- barium titanium ruthenium oxide (BaTiRuO6) [P-31m, trigonal]: r²SCAN+rVV10 density of states within about 0.4 eV of the Fermi energy 0.770 states/eV per atom
- Zr3Sc6SO2 [C2/m, monoclinic], +2.25% shear strain between [001] and [010]: HSE06 density of states within about 0.4 eV of the Fermi energy 0.603 states/eV per atom, E_strain 1.499 meV per atom, shearing stress 1.141 GPa
- Ta3WAl12 [Immm], +3% biaxial strain in the (001) plane: PBEsol density of states within about 0.4 eV of the Fermi energy 0.315 states/eV per atom, E_strain 28.32 meV per atom, mean biaxial stress (tension positive) 9.217 GPa
- tantalum chromium tungsten nitride (Ta4CrW3N4) [I4mm, tetragonal], +1.5% biaxial strain in the (001) plane: v2-sregTM density of states within about 0.4 eV of the Fermi energy 0.312 states/eV per atom
- indium hafnium tungsten oxide (In4Hf2WO12) [P1, triclinic]: PBEsol density of states within about 0.4 eV of the Fermi energy 0.278 states/eV per atom
- LuBaP2O8 [P-3m1, trigonal], at 2 GPa: r²SCAN+SOC density of states within about 0.4 eV of the Fermi energy 0.802 states/eV per atom
- NbCrW4CN5 [Pm]: HSE06 density of states within about 0.4 eV of the Fermi energy 0.209 states/eV per atom, spin polarization near the Fermi level 17.30 %, maximum atom-resolved spin moment 2.763 μB
- SnSi7C3Ge5 [R3m, rhombohedral]: OFR2 density of states within about 0.4 eV of the Fermi energy 0.105 states/eV per atom